Calculated properties

monoclinic PdAg₃PtNb in Pm was studied in SCAN+rVV10 (remark: doubtful: it includes the strain energy of another functional's geometry), where its enthalpy of mixing ΔH_mix from the Cmmm end members NbPtPd₄ and NbPtAg₄ equals -18.80 meV/atom. A neutral Y vacancy in SrYGa in P4/nmm (24-atom cell) was studied in PBEsol, where its electronic density of states near the Fermi level (within about 0.4 eV) equals 0.867 states/eV per atom. Within r²SCAN+rVV10, the (001) surface of LaNiGe2 in Cmcm (4.2 Å film) is found to have a γ_surf of 1.38 J m⁻². monoclinic Nb₂AgCuO₆ in P2₁ was studied in SG4 (remark: doubtful), where its orientationally averaged effective hole mass (harmonic average) equals 3.035 m_e. Within HSEsol, trigonal Ni₄PdCo in P3m1 is found to have an electronic density of states near the Fermi level (within about 0.2 eV) of 0.421 states/eV per atom, a spin polarization near the Fermi level of -45.12 % and a maximum site-projected spin moment of 1.966 Bohr magnetons. Within HSE06, weberite-type Na₂Te₂O₇ is found to have a calculated max. energy gap near EF of 2.686 eV and a calculated energy gap between occupied and unoccupied states of 2.686 eV. Within HSE06, neutral interstitial antimony in monoclinic AlGa₅As₂Sb₄ in Pm (24 atoms per supercell, pure elements as reference) (remark: doubtful: it includes the strain energy of another functional's geometry) is found to have an energy of formation of 3.63 eV. Within PBEsol, an orthorhombic SnAg₂Te₃(010) slab in Fdd2 (20.3-Å-thick slab) is found to have an E_vac − E_CBM of 4.71 eV. Within r²SCAN+rVV10+SOC, a rhombohedral La₂SrP(112̄0) slab in R3m (8.1-Å-thick slab) is found to have an electronic density of states near the Fermi level (within about 0.2 eV) of 1.274 states/eV per atom. Within r²SCAN+SOC, monoclinic PtTaGe in P2₁/m is found to have an electronic density of states near the Fermi level (within about 0.4 eV) of 0.353 states/eV per atom. A neutral oxygen interstitial in tetragonal CrHf₂Si₂ in P4/mbm (30 atoms per supercell, pure elements as reference) was studied in r2SCAN (remark: doubtful: it includes the strain energy of another functional's geometry), where its energy of formation equals -4.39 eV. Within HSE12s, cubic FeCo in Pm3̄m is found to have an electronic density of states near the Fermi level (within about 0.2 eV) of 0.113 states/eV per atom, a spin polarization near the Fermi level of 88.90 % and a maximum site-projected spin moment of 3.421 Bohr magnetons. In the lab, it shows an ordered moment of 2.9 μB (for Fe, ordered alloy, neutron diffraction and magnetometer). Within r2SCAN, orthorhombic DyLiRbCsBr₆ in Pmmm is found to have a calculated band gap Eg of 0.90 eV. monoclinic Ir₂Y₅O₁₂ in C2/m was studied in r2SCAN, where its net magnetization equals 0.16 μ_B/atom. a rhombohedral trinickel disulfide(0001) slab in R32 (7.0-Å-thick slab) was studied in LDA, where its electronic density of states near the Fermi level (within about 0.2 eV) equals 1.099 states/eV per atom. Ra2GeO4 in I4/mmm was studied in PBEsol (remark: without LO-TO splitting), where its ω_max(Γ) equals 527 1/cm.